{"compound": "B7 Ga1 N8", "space_group": "P3m1, #156", "method": "r2SCAN", "mean κ_lat (T = 300 K) [W m⁻¹ K⁻¹]": 116.1, "300 K lattice thermal conductivity (LTC) transverse to the c axis [W m⁻¹ K⁻¹]": 111.6, "κ_ph ∥ c at 300 K [W m⁻¹ K⁻¹]": 125.1, "directionally averaged lattice thermal conductivity at 300 K without isotope scattering [W m⁻¹ K⁻¹]": 134.2}